Al6Am4O12Te (I-43m)
functional: r²SCAN
3p-projected electron count per Al site in the occupied bands: 0.7
VBM-referenced center of mass of the occupied Al 3p partial DOS: -7.12 eV
6d-projected electron count per Am site in the occupied bands: 1.0
VBM-referenced center of mass of the occupied Am 6d partial DOS: -5.50 eV
5f-projected electron count per Am site in the occupied bands: 6.9
VBM-referenced center of mass of the occupied Am 5f partial DOS: -0.29 eV

monoclinic IrLaSr2O6 (No. 12)
functional: r²SCAN
Pugh's ductility index (B/G): 4.18
speed of sound (longitudinal): 5.09 km s⁻¹
transverse wave speed c_T: 2.17 km s⁻¹
v_m: 2.45 km s⁻¹
Debye characteristic temperature: 297 K
minimal lattice thermal conductivity (k_min): 0.87 W/mK

orthorhombic Zn5Pd7Y (No. 44)
functional: r²SCAN
C_abs/V of a small sphere in water (400–700 nm): 18 μm²/μm³
C_abs/V of a small sphere in water (700–1350 nm): 5.0 μm²/μm³

trigonal Ra3Cm2MoO9 (No. 164)
functional: r²SCAN
computed lowest direct bandgap: 1.31 eV